Calculated properties

[r2SCAN+rVV10] Ba₆TeSe₃Cl₂ [C2/m, #12]: states at the Fermi level = 0.33 per eV per atom
[DFT (r2SCAN)] MoNi₄Pd₃ [I4/mmm, #139]: interband ε2 (0.5 eV) = 127, interband ε2 (0.75 eV) = 104, interband ε2 (1 eV) = 88, interband ε2 (1.25 eV) = 62, interband ε2 (1.5 eV) = 41, interband ε2 (2 eV) = 35
[r2SCAN+rVV10 shifted to the HSE06 gap] CdMnSe₂ [P3m1, #156]: refractive index at long wavelengths = 2.42, electronic permittivity = 5.85, refractive index at 589 nm = 2.63, birefringence at long wavelengths = 0.043, birefringence at 589 nm = 0.050, onset of direct absorption at 1 per μm = 2.37 eV
[DFT (r2SCAN)] C15 TiCo₂ [Fd3̄m, #227]: mean Bader basin volume (Ti) = 10.3 Å³, mean Bader basin volume (Co) = 13.5 Å³
[DFT (r2SCAN)] Y₃Mn₂N₆ [I4/mmm, #139]: states at the Fermi level = 0.25 per eV per atom
[DFT (r2SCAN)] YRhZnGe₂ [I4̄m2, #119]: absorption of a small sphere in water (400 to 700 nm) = 16 μm²/μm³, absorption of a small sphere in water (700 to 1350 nm) = 5.3 μm²/μm³
[r2SCAN+rVV10] C8H11Cl2CuN2 [P-1]: bulk modulus = 18 GPa
[r2SCAN+rVV10] GdBrF2 [R-3m]: other spins edge below the valence band top = 0.04 eV, other spins edge above the conduction band bottom = 1.71 eV
[DFT (r2SCAN)] Y₂Ru₃Zn [R3̄m, #166]: plasma frequency = 4.24 eV, rms Fermi velocity = 4.67 ×10⁵ m/s, resistivity times mean free path = 13.5 ×10⁻¹⁶ Ω m², lowest plasma frequency = 3.92 eV, highest plasma frequency = 4.39 eV, resistivity times mean free path along best axis = 12.2 ×10⁻¹⁶ Ω m²
[r2SCAN+rVV10] PtTe [R3̄m, #166]: interband ε2 (3 eV) = 9.6, interband ε2 (5 eV) = 7.8
[DFT (r2SCAN)] Sr₂MgN₂ [Ibam, #72]: hole mass (along b) = 0.49 m_e, hole mass (along c) = 0.71 m_e, hole mass (along a) = 1.8 m_e
[DFT (r2SCAN)] CaNiPuS3 [Cmcm]: states at the Fermi level per eV per atom of its element (Ca 3d) = 0.049, states at the Fermi level per eV per atom of its element (Ni 3d) = 0.92, states at the Fermi level per eV per atom of its element (Pu 6d) = 0.084, states at the Fermi level per eV per atom of its element (Pu 5f) = 2.06, states at the Fermi level per eV per atom of its element (S 3p) = 0.087
[DFT (r2SCAN)] CaLa₄Zn [P4/mmm, #123]: formation energy = -0.09 eV/atom
[DFT (r2SCAN)] MgAl₇ [Fm3̄m, #225]: bulk modulus = 84 GPa
[DFT (r2SCAN)] tetragonal Lu₂Ge₂O₇: distance to the next valence band = 0.00 eV
[DFT (r2SCAN)] Nb2GaSb3 [P-4m2]: resistivity times mean free path along worst axis = 68.4 ×10⁻¹⁶ Ω m²
[r2SCAN + spin-orbit coupling] BiAlGeO₅ [C2/c, #15]: valence spin splitting = 0.00 meV, valence spin splitting coefficient α = 0.00 eV Å, conduction spin splitting = 0.00 meV, conduction spin splitting coefficient α = 0.00 eV Å
[DFT (r2SCAN)] Sc5ZrAl6 [Immm] (remark: metallic, and in good metals electrons carry most of the heat): bulk over shear modulus = 2.21, longitudinal sound speed = 6.31 km/s, transverse sound speed = 3.36 km/s, mean sound speed = 3.75 km/s, Debye temperature = 418 K, minimum lattice thermal conductivity = 1.0 W/(m K)
[DFT (r2SCAN)] α-AgF2 [Pbca]: mean Bader basin volume (Ag) = 15.4 Å³, mean Bader basin volume (F) = 13.2 Å³
[r2SCAN+U] CrTi₃Sb₂(PO₄)₆ [P1, #1]: electrons per atom (filled shells, Sb 5p) = 1.8, band centre from the valence band top (filled shells, Sb 5p) = -3.41 eV, electrons per atom (filled shells, P 3p) = 1.0, band centre from the valence band top (filled shells, P 3p) = -7.84 eV, electrons per atom (filled shells, O 2p) = 5.0, band centre from the valence band top (filled shells, O 2p) = -5.64 eV
[r2SCAN shifted to the HSE06 gap] ordered NaIn₀.₇₅Ga₀.₂₅O₂ [R3̄m, #166]: refractive index at long wavelengths = 1.84, electronic permittivity = 3.40, refractive index at 589 nm = 1.88, birefringence at long wavelengths = 0.078, birefringence at 589 nm = 0.084, Abbe number = 31
[DFT (r2SCAN)] CsBeAsO₄ [Pna2₁, #33]: field gradient Vzz (Cs) = 10.4 ×10²¹ V/m², field gradient's asymmetry (Cs) = 0.92, quadrupole coupling size (Cs) = 0.863 MHz, highest NQR line (Cs) = 0.168 MHz, field gradient Vzz (Be) = -0.081 ×10²¹ V/m², field gradient's asymmetry (Be) = 0.98
[DFT (r2SCAN)] ZrPdCu [I4mm]: nearest neighbours (Pd–Cu) = 2.78 Å, nearest neighbours (Zr–Cu) = 2.78 Å
[r2SCAN+rVV10] Rb₂Sc₂NpS₆ [C2/m, #12], 237Np Mössbauer spectroscopy: isomer shift against NpAl2 (Np) = -5 mm/s